First-principles data

r2SCAN meta-GGA run on Ti2Cd2B3 [P-3m1], (0001) surface plane (remark: on (0001), nearest to Cd) finished: E_a(H2(g) dissociative adsorption, r2SCAN) = 1.62 eV, E_TS(H2 dissociation, r²SCAN) = 1.62 eV
the study of a molecule's splitting in DFT (r2SCAN, on a path from the gas that only a learned potential relaxed) run on PaNiAs [P-6m2], (10-11) surface plane (remark: on the Ni side of (10−11)) finished: E_a(H2(g) dissociative adsorption, r2SCAN) = 0 eV
r2SCAN meta-GGA run on LiNi2ScO4 [Cmmm], (021) surface plane (remark: on (021), next to Ni and O) finished: E_a(H2(g) dissociative adsorption, r2SCAN) = 0.46 eV, r²SCAN barrier height ΔE‡ for dissociating adsorbed H2 = 0.57 eV, E_TS(H2 dissociation, r²SCAN) = 0.46 eV, r2SCAN dissociative adsorption energy of H2 (adjacent fragments) = 0.22 eV
r2SCAN meta-GGA run on Mg2CrV6O12 [Cc], (010) surface plane (remark: on the first side of (010), next to Cr and V) finished: E_a(H2(g) dissociative adsorption, r2SCAN) = 1.11 eV, E_TS(H2 dissociation, r²SCAN) = 1.11 eV, r2SCAN dissociative adsorption energy of H2 (adjacent fragments) = 0.57 eV
r2SCAN meta-GGA run on Hf7N8 [Fm-3m], (100) surface plane (remark: on the Hf3N4 side of (100), next to Hf and N) finished: E_a(H2(g) dissociative adsorption, r2SCAN) = 0.28 eV, r²SCAN barrier height ΔE‡ for dissociating adsorbed H2 = 0.43 eV, E_TS(H2 dissociation, r²SCAN) = 0.28 eV, r2SCAN dissociative adsorption energy of H2 (adjacent fragments) = -0.58 eV
r2SCAN meta-GGA run on HfSiAs [P4/nmm], (001) surface plane (remark: on (001), next to As) finished: E_a(H2(g) dissociative adsorption, r2SCAN) = 0.99 eV, E_TS(H2 dissociation, r²SCAN) = 0.99 eV, r2SCAN dissociative adsorption energy of H2 (adjacent fragments) = -0.46 eV
r2SCAN meta-GGA run on Y13HfGe7Se7 [R3], (3-1-24) surface (remark: on the first side of (3−1−24), with the saddle 0.08 eV below the gas) finished: E_a(H2(g) dissociative adsorption, r2SCAN) = 0 eV
r2SCAN meta-GGA run on FeIr2Ga2Al [P4/nmm], (001) surface plane (remark: on (001), nearest to Ga) finished: E_a(H2(g) dissociative adsorption, r2SCAN) = 0.06 eV, E_TS(H2 dissociation, r²SCAN) = 0.06 eV
r2SCAN meta-GGA run on π-SnSe [P213], (100) surface plane (remark: on (100), next to Se and Sn) finished: E_a(H2(g) dissociative adsorption, r2SCAN) = 0.87 eV, E_TS(H2 dissociation, r²SCAN) = 0.87 eV, r2SCAN dissociative adsorption energy of H2 (adjacent fragments) = 0.43 eV
r2SCAN meta-GGA run on La3Sb2Se3 [P4/nmm], (110) surface (remark: on (110), next to La and Sb) finished: E_a(H2(g) dissociative adsorption, r2SCAN) = 0.86 eV, r²SCAN barrier height ΔE‡ for dissociating adsorbed H2 = 1.00 eV, E_TS(H2 dissociation, r²SCAN) = 0.86 eV, r2SCAN dissociative adsorption energy of H2 (adjacent fragments) = 0.82 eV
r2SCAN meta-GGA run on Co2ZnGa4Ge [P2], (111) surface plane (remark: on the CoGa2 side of (111), nearest to Co) finished: E_a(H2(g) dissociative adsorption, r2SCAN) = 0.06 eV
r2SCAN meta-GGA run on Ca3InAs3 [Pnma], (010) surface plane (remark: on (010), nearest to As and Ca) finished: E_a(H2(g) dissociative adsorption, r2SCAN) = 0.24 eV, r²SCAN barrier height ΔE‡ for dissociating adsorbed H2 = 0.36 eV, E_TS(H2 dissociation, r²SCAN) = 0.24 eV, r2SCAN dissociative adsorption energy of H2 (adjacent fragments) = 0.02 eV
r2SCAN meta-GGA run on Li2NiZnSb2 [I-42d], (102) surface plane (remark: on (102), with the saddle 0.35 eV below the gas) finished: E_a(H2(g) dissociative adsorption, r2SCAN) = 0 eV
r2SCAN meta-GGA run on MgTi4C2N3 [R-3m], (10-110) surface plane (remark: on (1 0 −1 10), next to C and Ti) finished: E_a(H2(g) dissociative adsorption, r2SCAN) = 0.5 eV, r²SCAN barrier height ΔE‡ for dissociating adsorbed H2 = 0.62 eV, E_TS(H2 dissociation, r²SCAN) = 0.50 eV, r2SCAN dissociative adsorption energy of H2 (adjacent fragments) = 0.32 eV
r2SCAN meta-GGA run on RhV4S8 [P-1], (100) surface (remark: on (100), next to S and V) finished: E_a(H2(g) dissociative adsorption, r2SCAN) = 0.89 eV, r²SCAN barrier height ΔE‡ for dissociating adsorbed H2 = 1.01 eV, E_TS(H2 dissociation, r²SCAN) = 0.89 eV, r2SCAN dissociative adsorption energy of H2 (adjacent fragments) = 0.72 eV
r2SCAN meta-GGA run on CoSbSe [Pmn21], (110) surface plane (remark: on (110), next to Co and Sb) finished: E_a(H2(g) dissociative adsorption, r2SCAN) = 0.25 eV, r²SCAN barrier height ΔE‡ for dissociating adsorbed H2 = 0.64 eV, E_TS(H2 dissociation, r²SCAN) = 0.25 eV, r2SCAN dissociative adsorption energy of H2 (adjacent fragments) = 0.15 eV
r2SCAN meta-GGA run on YMg7 [Cmcm], (001) surface plane (remark: on (001), with the saddle 0.01 eV below the gas) finished: E_a(H2(g) dissociative adsorption, r2SCAN) = 0 eV
r2SCAN meta-GGA run on NiFeTh3N5 [C2/m], (100) surface plane (remark: on (100), next to N and Th) finished: E_a(H2(g) dissociative adsorption, r2SCAN) = 0.2 eV, E_TS(H2 dissociation, r²SCAN) = 0.20 eV, r2SCAN dissociative adsorption energy of H2 (adjacent fragments) = -0.27 eV
r2SCAN meta-GGA run on Mg3Ni2 [P-3m1], (0001) surface plane (remark: on (0001), nearest to Mg and Ni) finished: E_a(H2(g) dissociative adsorption, r2SCAN) = 0.29 eV, E_TS(H2 dissociation, r²SCAN) = 0.29 eV
r2SCAN meta-GGA run on ordered Hf0.5Zr0.5O2 [P2/c], (010) surface plane (remark: on (010), next to O and Zr) finished: E_a(H2(g) dissociative adsorption, r2SCAN) = 0.6 eV, r²SCAN barrier height ΔE‡ for dissociating adsorbed H2 = 0.75 eV, E_TS(H2 dissociation, r²SCAN) = 0.60 eV, r2SCAN dissociative adsorption energy of H2 (adjacent fragments) = 0.32 eV
r2SCAN meta-GGA run on Mg2RhAgSb2 [I-42d], (110) surface plane (remark: on (110), nearest to Rh) finished: E_a(H2(g) dissociative adsorption, r2SCAN) = 0.11 eV, E_TS(H2 dissociation, r²SCAN) = 0.11 eV
r2SCAN meta-GGA run on NiCu16ZnGe6 [Pm], (001) surface plane (remark: on the Cu2ZnGe3 side of (001), nearest to Ni) finished: E_a(H2(g) dissociative adsorption, r2SCAN) = 0.4 eV
r2SCAN meta-GGA run on Hf6Pb4B3 [R-3m], (0001) surface plane (remark: on (0001), next to Pb) finished: E_a(H2(g) dissociative adsorption, r2SCAN) = 1.02 eV, E_TS(H2 dissociation, r²SCAN) = 1.02 eV, r2SCAN dissociative adsorption energy of H2 (adjacent fragments) = 0.47 eV
r2SCAN meta-GGA run on Nb3Si5As [C2], (001) surface (remark: on the NbSi2 side of (001), with the saddle 0.23 eV below the gas) finished: E_a(H2(g) dissociative adsorption, r2SCAN) = 0 eV
r2SCAN meta-GGA run on Ba4NiO5 [Immm], (001) surface plane (remark: on (001), next to Ba and O) finished: E_a(H2(g) dissociative adsorption, r2SCAN) = 0.05 eV, r²SCAN barrier height ΔE‡ for dissociating adsorbed H2 = 0.15 eV, E_TS(H2 dissociation, r²SCAN) = 0.05 eV, r2SCAN dissociative adsorption energy of H2 (adjacent fragments) = -0.02 eV
r2SCAN meta-GGA run on K2ZnTe2 [Ibam], (010) surface plane (remark: on (010), next to K, Te and Zn) finished: E_a(H2(g) dissociative adsorption, r2SCAN) = 1.81 eV, E_TS(H2 dissociation, r²SCAN) = 1.81 eV, r2SCAN dissociative adsorption energy of H2 (adjacent fragments) = 1.70 eV
r2SCAN meta-GGA run on Th2Ge2SiTe [Cmm2], (010) surface plane (remark: on the second side of (010), next to Te and Th) finished: E_a(H2(g) dissociative adsorption, r2SCAN) = 1.98 eV, E_TS(H2 dissociation, r²SCAN) = 1.98 eV
r2SCAN meta-GGA run on Mg2Sc2Ti5O2N7 [I4/mmm], (001) surface plane (remark: on the ScN side of (001), next to Sc) finished: E_a(H2(g) dissociative adsorption, r2SCAN) = 1.84 eV, r²SCAN barrier height ΔE‡ for dissociating adsorbed H2 = 1.91 eV, E_TS(H2 dissociation, r²SCAN) = 1.84 eV
r2SCAN meta-GGA run on Zr5Hg4C4 [P-3m1], (0001) surface plane (remark: on (0001), next to Hg) finished: E_a(H2(g) dissociative adsorption, r2SCAN) = 1.63 eV, E_TS(H2 dissociation, r²SCAN) = 1.63 eV, r2SCAN dissociative adsorption energy of H2 (adjacent fragments) = 1.15 eV
r2SCAN meta-GGA run on HfAsS [P4/nmm], (001) surface plane (remark: on (001), nearest to Hf and S) finished: E_a(H2(g) dissociative adsorption, r2SCAN) = 1.44 eV, E_TS(H2 dissociation, r²SCAN) = 1.44 eV, r2SCAN dissociative adsorption energy of H2 (adjacent fragments) = 1.19 eV
r2SCAN meta-GGA run on Ba2YCu4O8 (Y124), (010) surface plane (remark: on the CuO2 side of (010), next to Cu and O) finished: E_a(H2(g) dissociative adsorption, r2SCAN) = 0.51 eV, E_TS(H2 dissociation, r²SCAN) = 0.51 eV, r2SCAN dissociative adsorption energy of H2 (adjacent fragments) = 0.03 eV
r2SCAN meta-GGA run on Co2GeAs [Pmn21], (101) surface plane (remark: on the Ge side of (101), nearest to Co) finished: E_a(H2(g) dissociative adsorption, r2SCAN) = 0.07 eV